DFT results

β-Si3N4(0001) with surface densities of 6.0 nm⁻² for NH2 and 6.0 nm⁻² for NH, band of the bend of NH bonded to two Si (mixed with the antisymmetric Si-N stretch of NH bonded to two Si; the lower in wavenumber of 2 such; one mode per cell) at the reacting site after the step Ru(chd)(CO)3 → Ru(chd)(CO)2* + CO (chd = 1,3-cyclohexadiene), supercell cross-section 1.5 nm² by GGA-PBEsol (remark: such values missed their lab check in r2SCAN+rVV10; the product may have lower forms) → vibrational frequency in the harmonic approximation 1119 cm-1
α-cristobalite SiO2(101) with a single-silanol density of 4.9 nm⁻², band of the O-H stretch of OH bonded to two Hf (one mode per cell) at the reacting site after the step Hf-O-H* + Hf(NMe2)4 → Hf-O-Hf(NMe2)3* + HNMe2 (earlier: HfCl4 binds at O-H and loses Cl as HCl, then H2O replaces the grafted group's Cl with OH, releasing HCl (three times)), supercell cross-section 1.6 nm² by rev-vdW-DF2 (remark: such values missed their lab check in r2SCAN+rVV10; the product may have lower forms) → vibrational frequency in the harmonic approximation 3703 cm-1
α-quartz germanium dioxide (space group No. 152), nearest-neighbor F_{O}–Si_{Ge} pair, charge +1, C1 symmetry, local vibrational mode: the 2nd highest of 9 by RPBE at r²SCAN's lattice (remark: its lab check passed, but had no case like this; may lie within the host's longitudinal optical band) → vibrational frequency in the harmonic approximation 984 cm-1
bare Mo(110), band of the C-C stretch of C bonded to two C and two Mo (mixed with the bend of CH bonded to two C and two Mo; C-C stretch of CH bonded to two C and Mo; one mode per cell) at the reacting site after the step C5H5* → C5H4* + H* (earlier: Cp is adsorbed alone), 1.1 nm² cell by r²SCAN+rVV10 (remark: such values missed their lab check in r2SCAN+rVV10; the product may have lower forms) → vibrational frequency in the harmonic approximation 1273 cm-1
(2×1) Ge(001) with H termination everywhere else, band of the rock of BH2 bonded to two Ge (mixed with the twist of BH2 bonded to two Ge; one mode per cell) at the reacting site after the step B2H6(g) → BH3* + BH3(g) (at the two atoms of one dimer (bare Ge and bare Ge)), supercell cross-section 2.6 nm² by r²SCAN+rVV10 (remark: the product may have lower forms) → vibrational frequency in the harmonic approximation 605 cm-1, harmonic frequency ω of the deuterated analog (D for H) 466 cm-1
4H-silicon carbide (space group No. 186), nearest-neighbor Ti_{Si}–N_{i} pair, 4H polytype, charge 0, Cs symmetry, local vibrational mode: the 2nd highest of 2, mostly of atoms other than the defect's N, in a phonon gap by RPBE at r²SCAN's lattice (remark: its lab check passed, but had no case like this) → vibrational frequency in the harmonic approximation 661 cm-1
zinc-blende SiGe (space group F-43m), vacancy of Ge next to interstitial O, an ordered alloy, charge 0, C2v symmetry, local vibrational mode: the 2nd highest of 5, mostly of atoms other than the defect's O by PBEsol at r²SCAN's lattice → harmonic mode frequency ω (64-site supercell, Brillouin zone sampled at one point) 519 cm-1
H-covered Si(111), loss peak (mostly the Ge-H stretch of GeH bonded to three Si) in the infrared difference spectrum (after less before, reacting groups only, field normal to the surface, 20 cm-1 line width) of the step H* + H* → H2(g) (at two neighbouring top atoms (Ge-H and Ge-H)), 1.2 nm² cell by r²SCAN+rVV10 (remark: the product may have lower forms) → vibrational frequency in the harmonic approximation 2059 cm-1
(0001)-oriented α-Al2O3 with a hydroxylated surface (15.3 bridging OH sites/nm²), band of the umbrella of CH3 bonded to Si (3 modes per cell) at the reacting site before the step O-SiMe3* + ZnEt2 → O-ZnEt* + SiMe3Et (earlier: SiMe3(NMe2) binds at O-H and loses NMe2 as HNMe2), supercell cross-section 1.4 nm² by GGA-PBEsol (remark: such values missed their lab check in r2SCAN+rVV10) → intensity-weighted mean harmonic frequency 1187 cm-1
amorphous InGaZnO4 slab bearing 6.9 OH per square nanometer of surface, band of the O-H stretch of weakly hydrogen-bonded OH bonded to two Zn (one mode per cell) at the reacting site after the step O-H* + SiH3(NiPr2) → O-SiH3* + HNiPr2, supercell cross-section 1.2 nm² by GGA-PBEsol (remark: such values missed their lab check in r2SCAN+rVV10; one small patch, and a learned potential made the glass; the product may have lower forms) → vibrational frequency in the harmonic approximation 3485 cm-1
α-SnO (space group P4/nmm), interstitial H next to interstitial H, charge 0, C4v symmetry, local vibrational mode: the 2nd highest of 3, mainly a rattling of the whole H2 molecule by r²SCAN (remark: rough, as the stretch pulls hard on its neighbours) → vibrational frequency in the harmonic approximation 854 cm-1, harmonic vibrational frequency of the doubly deuterated defect (both H → D) 612 cm-1
wurtzite aluminum nitride, nearest-neighbor B_{Al}–Y_{Al} pair, charge -1, Cs symmetry, local vibrational mode: the highest of 3, mainly a stretch of N-B by r²SCAN → vibrational frequency in the harmonic approximation 959 cm-1, harmonic local-mode frequency with boron-10 substituted for the defect's boron-11 atom 987 cm-1, harmonic frequency ω with nitrogen-15 substituted for one nitrogen-14 atom at a distance of 1.52 Å from the defect's boron 952 cm-1
HZO (space group No. 7), nearest-neighbor W_{Hf}–H_{i} pair, polar orthorhombic phase, Hf and Zr in alternate (001) planes, charge +1, C1 symmetry, local vibrational mode: the highest of 3, mainly a stretch of O-H by RPBE at r²SCAN's lattice → vibrational frequency in the harmonic approximation 3467 cm-1
clean Al(111), band of the C-C stretch of CH bonded to two C (mixed with the bend of CH bonded to two C; the highest in wavenumber of 4 such; one mode per cell) at the reacting site after the step RuCp2 → Ru(C5H5)* + C5H5*, supercell cross-section 1.1 nm² by rev-vdW-DF2 (remark: such values missed their lab check in r2SCAN+rVV10; the product may have lower forms) → vibrational frequency in the harmonic approximation 1434 cm-1
zinc-blende InP (space group F-43m), O on P's site, charge +1, Td symmetry, local vibrational mode: the only one, 3-fold degenerate, in a phonon gap by HSE06 at r²SCAN's lattice (remark: its lab check passed, but had no case like this) → harmonic mode frequency ω (64-site supercell, Brillouin zone sampled at one point) 260 cm-1
hexagonal gallium nitride, nearest-neighbor Be_{Ga}–P_{N} pair, charge +1, C1 symmetry, local vibrational mode: the 2nd highest of 8 by RPBE at r²SCAN's lattice → vibrational frequency in the harmonic approximation 801 cm-1
iridium(111) carrying a quarter monolayer of oxygen in fcc hollows, (2×2), band of the C-C stretch of CH bonded to two C and Ir (mixed with the bend of CH bonded to two C and Ir; the higher in wavenumber of 2 such; one mode per cell) at the reacting site after the step RuCp2 → Ru(C5H5)* + C5H5*, supercell cross-section 1.0 nm² by rev-vdW-DF2 (remark: such values missed their lab check in r2SCAN+rVV10; the product may have lower forms) → vibrational frequency in the harmonic approximation 1373 cm-1
clean Ru(0001), band of the rock of CH3 bonded to Al (2 modes per cell) at the reacting site before the step AlMe2* → AlMe* + Me* (earlier: AlMe3 monomer dissociates at its bond to Me), supercell cross-section 1.0 nm² by GGA-PBEsol (remark: such values missed their lab check in r2SCAN+rVV10; one Me had left the Al atom beforehand, which the equation doesn't show; other bonds also changed, which the equation doesn't show) → intensity-weighted mean harmonic frequency 602 cm-1
hydroxylated (-111)-oriented monoclinic HfO2 surface with 2.3 × 10¹⁴ terminal and 2.3 × 10¹⁴ bridging OH per cm², gain peak (mostly the O-H stretch of hydrogen-bonded OH bonded to two Hf) in the infrared difference spectrum (after less before, reacting groups only, field normal to the surface, 20 cm-1 line width) of the step O-H* + RuCp2 → O-Ru(C5H5)* + CpH, supercell cross-section 1.3 nm² by r²SCAN+rVV10 (remark: such values missed their lab check in r2SCAN+rVV10; the product may have lower forms) → vibrational frequency in the harmonic approximation 3275 cm-1